## Y4Se3S in Pm-3m, Ti substituting for Y (next to 6 Se), 1 in 16
DFT-r2SCAN results
lattice constant a: 5.682 Å
mean distance from the doped site to its 6 nearest neighbours: 2.802 Å
change in volume per atom: -1.172 %

## TiCoAs in Pnma, V substituting for Ti, 1 in 8
DFT-HSE06 results
remark: doubtful: it includes the strain energy of another functional's geometry
substitution energy: 0.39 eV

## CaCu4Zn4 in I4/m, tetragonal
vdW-DF-cx results
remark: doubtful: it includes the strain energy of another functional's geometry
formation energy: -0.05 eV per atom

## La5Ag2Sn in I4/mcm, tetragonal, neutral point defect V_La (14-fold site), 32-atom supercell, referenced to the pure elements
DFT-PBEsol results
formation energy: 1.41 eV

## La3Ni2Ge2 (100) surface in Immm, orthorhombic, film 8.5 angstroms in thickness
DFT-r2SCAN results
density of states within about 0.2 eV of the Fermi level: 0.846 states/eV per atom

## HfAuAl in P63/mmc, (11-20) surface, 4.4 Å film
DFT (LDA) results
work function: 4.42 eV

## Nb4Sn3 (101) surface in I4/mmm, tetragonal, film 7.0 angstroms in thickness
HISS results
remark: doubtful: it includes the strain energy of another functional's geometry
surface energy: 1.88 J/m²

## Pt2Ag3 in I4/mmm, tetragonal
DFT-r2SCAN results
formation energy: -0.01 eV per atom

## GeSi2O6 in C2/c, (001) surface, 9.0 Å film
HISS results
calculated smallest direct gap: 5.138 eV

## In2GaAlTe4 in I-42m, (100) surface, 16.6 Å film
DFT-r2SCAN results
remark: doubtful: the cells may differ in a second way, such as a distortion that only some of them made, so their differences needn't come from the stated change
electron affinity: 4.74 eV

## InAlBSb3 in Cm, (010) surface, 6.2 Å film
DFT-r2SCAN results
ionization potential: 4.92 eV

## Ir3Zn (100) surface in I4/mmm, tetragonal, film 5.7 angstroms in thickness
DFT-PBEsol results
surface energy: 2.80 J/m²

## HfMoO4 in Cmmm, neutral O vacancy (next to 1 Hf and 2 Mo), 24-atom cell
TM results
remark: doubtful: the average over energy may be far from the value at the Fermi level itself, and can even change the other way
spin polarisation near the Fermi level: 88.12 %

## orthorhombic LaTiO3 in Pnma, orthorhombic
DFT-PBEsol results
remark: doubtful: the cells may be in different spin or electronic states, so their differences needn't come from the stated change
density of states within about 0.4 eV of the Fermi level: 0.465 states/eV per atom

## Sb2Se2Te in R3m, rhombohedral, point defect Na_Sb (next to 6 Se), sublattice concentration 1/14
rVV10 results
calculated widest gap near the Fermi level: 0.312 eV
calculated gap between filled and empty levels: 0.000 eV

## Y5Si3 in P63/mcm, hexagonal, point defect La_Y (8-fold site), sublattice concentration 1/20
DFT-PBEsol results
density of states within about 0.4 eV of the Fermi level: 0.692 states/eV per atom